According to DFT-LDA, Nb3VO8 (Pmmm) has a density of states within about 0.4 eV of the Fermi level of 0.534 states/eV per atom, a spin polarisation near the Fermi level of 39.36 % and a largest spin moment on one atom of 1.812 μB.
At the DFT (PBEsol) level, Ni2Si2TiW (P2_1/m) (at 7.5 GPa) shows a density of states within about 0.4 eV of the Fermi level of 0.605 states/eV per atom.
According to r2SCAN meta-GGA, AgPd7Al8 (Cm) has a density of states within about 0.4 eV of the Fermi level of 0.354 states/eV per atom.
According to r2SCAN meta-GGA, B4CoFe7 (Amm2) has a density of states within about 0.4 eV of the Fermi level of 0.499 states/eV per atom, a spin polarisation near the Fermi level of -41.52 % and a largest spin moment on one atom of 2.482 μB.
At the vdW-DF level, Fe3N2 (I4/mmm) (collinear AFM, moments changing sign from one (100) plane to the next) shows a density of states within about 0.4 eV of the Fermi level of 1.116 states/eV per atom and a largest spin moment on one atom of 2.617 μB.
At the HSE06 hybrid DFT level, La2MnPt3As4 (P-4m2) (spins alternating (110) planes) shows a density of states within about 0.4 eV of the Fermi level of 0.260 states/eV per atom and a largest spin moment on one atom of 4.222 μB.
At the r2SCAN meta-GGA level, Nb3Ta10 (P-1) (at 12 GPa) shows a density of states within about 0.4 eV of the Fermi level of 1.210 states/eV per atom.
According to rev-vdW-DF2, Ni5Pt7 (Pmm2) has a density of states within about 0.4 eV of the Fermi level of 1.470 states/eV per atom, a spin polarisation near the Fermi level of -35.98 % and a largest spin moment on one atom of 0.749 μB.
According to PBEsol+SOC, Al3Pu (Pm-3m) has a density of states within about 0.4 eV of the Fermi level of 1.084 states/eV per atom, a largest spin moment on one atom of 4.692 μB and a largest orbital moment on one atom, in size of 1.924 μB.
At the WC level, Ba3FeO6Sb2 (P-3m1) shows a density of states within about 0.4 eV of the Fermi level of 0.445 states/eV per atom, a spin polarisation near the Fermi level of -51.33 % and a largest spin moment on one atom of 3.638 μB.
According to vdW-DF, Al7CoCu6 (P2/m) has a density of states within about 0.4 eV of the Fermi level of 0.254 states/eV per atom.
According to DFT-LDA, 1T'-molybdenum ditelluride (at 0.5 GPa) has a density of states within about 0.4 eV of the Fermi level of 0.388 states/eV per atom.